{"formula": "(10-10)-oriented kappa-phase Zr9Mo4B surface", "xc": "RPBE", "adsorption energy of intact NH3 (RPBE) [eV]": -0.79}
{"formula": "(201)-oriented ordered Hf0.25Ti0.75N surface", "sg": "Cmmm", "xc": "RPBE", "adsorption energy of intact NH3 (RPBE) [eV]": -0.58}
{"formula": "(111)-oriented La2AuZn3 surface", "sg": "Fmmm", "xc": "RPBE", "adsorption energy of intact NH3 (RPBE) [eV]": -0.57}
{"formula": "Gd3Hg5", "sg": "Cmcm", "case": "(111) surface", "xc": "RPBE", "adsorption energy of intact NH3 (RPBE) [eV]": -0.76}
{"formula": "La2ZnSnBi3", "sg": "P-4m2", "case": "(112) surface", "xc": "RPBE", "adsorption energy of intact NH3 (RPBE) [eV]": -0.72}
{"formula": "(100)-oriented ordered Hf0.75Zr0.25C surface", "sg": "Pm-3m", "xc": "RPBE", "adsorption energy of intact NH3 (RPBE) [eV]": -0.51}